First-principles data

Task: estimate the r2SCAN+rVV10 result for BaCoGe [Cmme].
Answer: field gradient Vzz (Ba) -7.96 ×10²¹ V/m², field gradient's asymmetry (Ba) 0.15, quadrupole coupling size (Ba) 45.4 MHz, highest NQR line (Ba) 22.8 MHz, field gradient Vzz (Co) 1.25 ×10²¹ V/m² and field gradient's asymmetry (Co) 0.51